Simulation summary

Compound	Symmetry	Case	observed	Method	Remark	Result
tetragonal ordered Ga0.75Al0.25P	No. 121	-	-	HSE06	-	calculated bandgap energy 2.28 eV
triclinic Nb15MnLaSr7O48	No. 1	neutral O vacancy defect	-	r²SCAN	-	vacancy-induced Δμ_tot 2 μ_B
orthorhombic ordered RbCuTe0.5S0.5	No. 59	-	-	HSE06	-	calculated smallest direct band-gap energy Eg,dir 2.55 eV
triclinic GaCd4MgLi7Ge3O16	No. 1	interstitial H atom	-	the study of a defect in DD-RSH-CAM (with r2SCAN's lattice and size correction)	-	interstitial H donor level below the CBM (DD-RSH-CAM) 0.58 eV; DD-RSH-CAM acceptor transition level of the defect relative to the valence band maximum 4.89 eV; deepest defect level from the nearest band edge (DD-RSH-CAM) 0.58 eV; formation energy of interstitial H⁺ with the Fermi level at the valence band maximum (DD-RSH-CAM, H2 gas reference) -2.95 eV
cubic Rb3SbTe4	No. 217	-	-	r2SCAN+rVV10	-	K0 13 GPa
α-PtO2	No. 164	-	density = 10.2 g/cm³	r²SCAN	-	mass per unit volume 10.47 g/cm^3; formation energy with respect to competing phases 55 meV/atom; cohesive energy 4.36 eV per atom
monoclinic TaCu3TeSeS2	No. 8	-	-	HSEsol	-	calculated smallest direct band-gap energy Eg,dir 2.88 eV; mass per unit volume 5.97 g/cm^3
tetragonal Co7Ti4Si4	No. 115	-	-	r²SCAN	another defect is cheaper	lowest formation energy of an AB + BA antisite defect pair 2.44 eV
orthorhombic InYBa2O5	No. 46	-	-	HSE06	-	calculated bandgap energy 3.37 eV
PrNiIn2	Cmcm	(135) surface	-	r²SCAN	-	r2SCAN-calculated energy of nondissociative adsorption of CH4 -0.26 eV
monoclinic Y2O4	No. 12	element: O	-	r2SCAN, with a core hole	-	average O 1s binding energy (core-hole method) 529.13 eV; range of O 1s core-level binding energies across sites 2.40 eV
triclinic Au7CoAs16	No. 1	-	-	r²SCAN	-	mass per unit volume 8.34 g/cm^3; formation energy with respect to competing phases 77 meV/atom; cohesive energy 3.11 eV per atom; density of states at the Fermi level 0.21 per eV per atom
orthorhombic SnSr4TeSe	No. 24	-	-	HSE06	-	calculated smallest direct band-gap energy Eg,dir 1.11 eV; calculated fundamental gap including spin–orbit effects 1.03 eV
monoclinic SnMgK2	No. 11	elements: Mg and Sn	-	r²SCAN	-	minimum Mg/Sn site-exchange energy 1.93 eV
monoclinic OsCuO4	No. 13	-	-	r²SCAN	-	mass per unit volume 8.40 g/cm^3; formation energy with respect to competing phases 18 meV/atom; cohesive energy 4.86 eV per atom; density of states at the Fermi level 0.31 per eV per atom
orthorhombic AlPoI	No. 62	(010) slab	-	r2SCAN+rVV10	-	ionization potential (IP) 6.01 eV